First-principles data

Br and O on each other's sites in ScOBr (#59) (charge: 0) was studied in r2SCAN+rVV10 (remark: ends as another defect, in which an exchanged atom lies far from the site that it was given), where its formation energy of a close antisite pair equals 3.26 eV.